Computed values

| crystal | system | functional | remark | result |
|---|---|---|---|---|
| amorphous gallium-zinc oxide (2:1 Ga:Zn) | O atom (bonded to 3 Ga at 1.86 to 1.91 Å), defect-free, melt-quenched sample 4 | r2SCAN with semicore states | such values missed their lab check; a learned potential made the glass | C_Q (e²qQ/h) of ¹⁷O 3.96 MHz |
| amorphous indium-gallium oxide (1:1 In:Ga) | O atom (bonded to 2 In and 1 Ga; 3.29 Å from the defect) at an O vacancy with one H 2.1 Å away (charge -1; as H on metal; the missing O was bonded to 2 In and 1 Ga; the metals nearest to the vacant site are Ga at 1.6 Å, In at 2.0 Å, In at 2.2 Å, In at 3.7 Å and Ga at 3.7 Å) | LAK on r2SCAN geometries | such values missed their lab check; a learned potential made the glass; it may ionize in a larger cell; metals trap two of the electrons, and in HSE06 such forms are almost never as stable as charge +1 | C_Q (e²qQ/h) of ¹⁷O 3.48 MHz |
| amorphous InGaZnO_x (In/Ga/Zn molar ratio 1/4/1) | O atom (bonded to 2 In and 2 Ga at 1.89 to 2.55 Å), defect-free, melt-quenched sample 3 | r2SCAN with semicore states | such values missed their lab check; a learned potential made the glass | C_Q (e²qQ/h) of ¹⁷O -3.22 MHz |
| amorphous indium-zinc oxide (5:1 In:Zn) | O atom (bonded to 4 In; 2.93 Å from the defect) at interstitial H (charge -1; as a hydroxyl; nearest metals Zn at 2.5 Å, In at 2.6 Å, In at 2.9 Å, In at 2.9 Å and In at 3.0 Å) | LAK on r2SCAN geometries | such values missed their lab check; a learned potential made the glass; it may ionize in a larger cell; metals trap two of the electrons, and in HSE06 such forms are almost never as stable as charge +1 | C_Q (e²qQ/h) of ¹⁷O -1.91 MHz |
| amorphous gallium-zinc oxide (5:1 Ga:Zn) | O atom (bonded to 3 Ga at 1.89 to 1.94 Å) (the higher in coupling of 2 such), defect-free, melt-quenched sample 6 | r2SCAN with semicore states | such values missed their lab check; a learned potential made the glass | C_Q (e²qQ/h) of ¹⁷O 6.83 MHz |
| amorphous indium-gallium oxide (1:5 In:Ga) | O atom (bonded to 1 In and 2 Ga; 3.52 Å from the defect) at interstitial H (charge +1; as a hydroxyl; nearest metals Ga at 2.3 Å, Ga at 2.5 Å, In at 2.8 Å, Ga at 2.8 Å and In at 3.3 Å) | HSE06 on r2SCAN geometries | such values missed their lab check; a learned potential made the glass; includes a lasting rearrangement of the glass | C_Q (e²qQ/h) of ¹⁷O 4.37 MHz |
| InGaZnO4 in the amorphous phase | O atom (bonded to 2 In, 1 Ga and 1 Zn; 3.46 Å from the defect) at an O vacancy (charge +2; the missing O was bonded to 1 In, 1 Ga and 2 Zn; nearest metals Zn at 1.9 Å, Ga at 2.0 Å, Zn at 2.4 Å, In at 2.5 Å and Ga at 3.2 Å) | r2SCAN meta-GGA | such values missed their lab check; a learned potential made the glass | C_Q (e²qQ/h) of ¹⁷O -1.43 MHz; asymmetry ηQ of the quadrupole coupling tensor 0.20 |
| amorphous InGaZnO_x (In/Ga/Zn molar ratio 1/3/2) | O atom (bonded to 1 Ga and 3 Zn; 2.32 Å from the defect) at interstitial H (charge -1; as H on metal; nearest metals Ga at 1.6 Å, Zn at 2.3 Å, Zn at 2.4 Å, Ga at 2.7 Å and Zn at 3.1 Å) | LAK on r2SCAN geometries | such values missed their lab check; a learned potential made the glass; usually not the lowest form at this charge | C_Q (e²qQ/h) of ¹⁷O 2.78 MHz |
| amorphous Ga-Zn oxide (Ga:Zn = 1:5) | O atom (bonded to 4 Zn; 3.55 Å from the defect) at an O vacancy (charge 0; the missing O was bonded to 4 Zn; nearest metals Zn at 1.5 Å, Zn at 1.7 Å, Zn at 2.4 Å, Zn at 2.9 Å and Zn at 3.0 Å) | LAK on r2SCAN geometries | such values missed their lab check; a learned potential made the glass; includes a lasting rearrangement of the glass | C_Q (e²qQ/h) of ¹⁷O -1.71 MHz |
| amorphous InGaZnO_x (In/Ga/Zn molar ratio 2/3/1) | O atom (bonded to 1 In and 2 Ga at 1.84 to 2.11 Å) (the higher in coupling of 2 such), defect-free, melt-quenched sample 6 | LAK on r2SCAN geometries | such values missed their lab check; a learned potential made the glass | C_Q (e²qQ/h) of ¹⁷O 3.89 MHz |
| In2O3 in the amorphous phase | O atom (bonded to 4 In; 2.69 Å from the defect) at an O vacancy holding one H (charge +1; as H on metal; the missing O was bonded to 4 In; nearest metals In at 2.1 Å, In at 2.1 Å, In at 2.4 Å, In at 2.5 Å and In at 3.5 Å) | HSE06 on r2SCAN geometries | such values missed their lab check; a learned potential made the glass | C_Q (e²qQ/h) of ¹⁷O -1.92 MHz |
| amorphous InGaZnO_x (In/Ga/Zn molar ratio 4/1/1) | O atom (bonded to 3 In and 1 Ga; 2.63 Å from the defect) at an O vacancy (charge 0; the missing O was bonded to 2 In, 1 Ga and 1 Zn; nearest metals Zn at 1.7 Å, Ga at 1.7 Å, In at 2.4 Å, In at 2.4 Å and Ga at 3.3 Å) | LAK on r2SCAN geometries | such values missed their lab check; a learned potential made the glass | C_Q (e²qQ/h) of ¹⁷O 2.33 MHz |
| amorphous InGaZnO_x (In/Ga/Zn molar ratio 2/1/3) | O atom (bonded to 2 In, 1 Ga and 1 Zn at 1.84 to 2.39 Å), defect-free, melt-quenched sample 7 | LAK on r2SCAN geometries | such values missed their lab check; a learned potential made the glass | C_Q (e²qQ/h) of ¹⁷O -3.68 MHz |
| amorphous In-Ga-Zn oxide (In:Ga:Zn = 1:1:2) | O atom (neighbours Ga at 1.76 Å (which has 3 O), Zn at 1.97 Å (4 O), Zn at 2.02 Å (5 O); 2.72 Å from the defect) at an O vacancy holding one H (charge +1; as H on metal; the missing O was bonded to 2 Ga and 1 Zn; nearest metals Ga at 1.7 Å, Zn at 2.1 Å, Ga at 2.4 Å, Zn at 3.5 Å and Zn at 3.6 Å) | HSE06 on r2SCAN geometries | such values missed their lab check; a learned potential made the glass | C_Q (e²qQ/h) of ¹⁷O -4.34 MHz; asymmetry ηQ of the quadrupole coupling tensor 0.23 |
| amorphous InGaZnO_x (In/Ga/Zn molar ratio 3/2/1) | O atom (bonded to 2 Ga and 1 Zn; to 1 In, 2 Ga and 1 Zn without the defect; 1.68 Å from the defect) at interstitial H (charge +1; as a hydroxyl; nearest metals Ga at 2.4 Å, Ga at 2.6 Å, Ga at 2.6 Å, In at 2.6 Å and In at 2.9 Å) | LAK on r2SCAN geometries | such values missed their lab check; a learned potential made the glass; the sign means little, as η is near 1 | C_Q (e²qQ/h) of ¹⁷O -3.28 MHz |
| amorphous indium-gallium oxide (2:1 In:Ga) | O atom (bonded to 1 In and 2 Ga at 1.86 to 2.26 Å), defect-free, melt-quenched sample 7 | r2SCAN with semicore states | such values missed their lab check; a learned potential made the glass | C_Q (e²qQ/h) of ¹⁷O -3.83 MHz |
| amorphous gallium-zinc oxide (1:1 Ga:Zn) | O atom (bonded to 2 Ga and 1 Zn; 3.61 Å from the defect) at interstitial H (charge +1; as a hydroxyl; nearest metals Ga at 2.3 Å, Zn at 2.4 Å, Zn at 2.5 Å, Ga at 2.7 Å and Ga at 2.8 Å) | LAK on r2SCAN geometries | such values missed their lab check; a learned potential made the glass | C_Q (e²qQ/h) of ¹⁷O 4.22 MHz |
| amorphous InGaZnO_x (In/Ga/Zn molar ratio 1/3/6) | O atom (bonded to 1 Ga and 3 Zn; 3.82 Å from the defect) at an O vacancy (charge +2; the missing O was bonded to 4 Zn; nearest metals Zn at 2.1 Å, Zn at 2.6 Å, Zn at 2.8 Å, Zn at 2.9 Å and Ga at 3.5 Å) | r2SCAN meta-GGA | such values missed their lab check; a learned potential made the glass | C_Q (e²qQ/h) of ¹⁷O -1.67 MHz; asymmetry ηQ of the quadrupole coupling tensor 0.48 |
| amorphous In-Ga-Zn oxide (In:Ga:Zn = 1:2:1) | O atom (of a hydroxyl; neighbours Ga at 1.89 Å (which has 4 O), In at 2.23 Å (6 O); H at 0.975 Å; 0.98 Å from the defect) at interstitial H (charge +1; as a hydroxyl; nearest metals Ga at 2.5 Å, In at 2.7 Å, In at 3.0 Å, Zn at 3.0 Å and Ga at 3.1 Å) | LAK on r2SCAN geometries | such values missed their lab check; a learned potential made the glass; the sign means little, as η is near 1 | C_Q (e²qQ/h) of ¹⁷O -6.13 MHz; asymmetry ηQ of the quadrupole coupling tensor 0.88 |
| amorphous indium-gallium oxide (1:2 In:Ga) | O atom (bonded to 1 In and 2 Ga at 1.89 to 2.09 Å), defect-free, melt-quenched sample 5 | LAK on r2SCAN geometries | such values missed their lab check; a learned potential made the glass | C_Q (e²qQ/h) of ¹⁷O 4.26 MHz |
| amorphous InGaZnO_x (In/Ga/Zn molar ratio 2/1/2) | O atom (bonded to 1 In, 1 Ga and 1 Zn at 1.86 to 2.17 Å), defect-free, melt-quenched sample 5 | r2SCAN with semicore states | such values missed their lab check; a learned potential made the glass | C_Q (e²qQ/h) of ¹⁷O 4.43 MHz |
| amorphous InGaZnO_x (In/Ga/Zn molar ratio 5/1/3) | O atom (bonded to 3 In; 3.54 Å from the defect) at interstitial H (charge -1; as a hydroxyl; nearest metals Zn at 2.6 Å, In at 2.6 Å, Ga at 2.6 Å, Zn at 2.6 Å and Ga at 2.7 Å) | HSE06 on r2SCAN geometries | such values missed their lab check; a learned potential made the glass; it may ionize in a larger cell; metals trap two of the electrons, and in HSE06 such forms are almost never as stable as charge +1; includes a lasting rearrangement of the glass | C_Q (e²qQ/h) of ¹⁷O 4.92 MHz |
| Ga2O3 in the amorphous phase | O atom (bonded to 3 Ga; 2.55 Å from the defect) at an O vacancy holding one H (charge -1; as H on metal; the missing O was bonded to 3 Ga; nearest metals Ga at 1.6 Å, Ga at 1.9 Å, Ga at 2.1 Å, Ga at 3.2 Å and Ga at 3.4 Å) | HSE06 on r2SCAN geometries | such values missed their lab check; a learned potential made the glass; metals trap two of the electrons | C_Q (e²qQ/h) of ¹⁷O 6.08 MHz |
| amorphous indium-zinc oxide (1:5 In:Zn) | O atom (bonded to 1 In and 3 Zn; 3.82 Å from the defect) at an O vacancy (charge +2; the missing O was bonded to 4 Zn; nearest metals Zn at 1.9 Å, Zn at 2.0 Å, Zn at 2.1 Å, Zn at 2.9 Å and Zn at 3.3 Å) | HSE06 on r2SCAN geometries | such values missed their lab check; a learned potential made the glass | C_Q (e²qQ/h) of ¹⁷O 2.89 MHz |